1. dried non-crystalline SiO₂ with strained, surface-exposed Si and free OH at an areal density of 1.4 nm⁻², N atom (bonded to 2 C and Sn; one of 2 alike) of intact adsorbed Sn(NMe2)4, surface concentration Γ = 0.69 nm⁻²: r2SCAN ΔSCF on r2SCAN+rVV10 geometries (remark: not checked against measurements; one small patch, and a learned potential made the glass; the surface is metastable, as it has a lower form) core-level N 1s binding-energy shift (relative to N bonded to 2 C and Sn in gaseous Sn(NMe2)4) 0.95 eV, initial-state part of the N 1s shift (relative to N bonded to 2 C and Sn in gaseous Sn(NMe2)4) 1.51 eV, final-state (screening) part of the N 1s shift (relative to N bonded to 2 C and Sn in gaseous Sn(NMe2)4) -0.56 eV
2. hydroxyl-covered monoclinic HfO₂(001) with a bridging OH density of 7.6 × 10¹⁴ cm⁻², N atom (in C8H25N4Sn; bonded to 2 C and Sn; accepting an H bond from O) of reacted Sn(NMe2)4 (turned into C8H25N4Sn (with H from the slab, on Hf and O)), surface concentration Γ = 0.95 nm⁻²: HSE06 ΔSCF on r2SCAN+rVV10 geometries (remark: not checked against measurements; other products may be lower) core-level N 1s binding-energy shift (relative to N bonded to 2 C and Sn in gaseous Sn(NMe2)4) -0.05 eV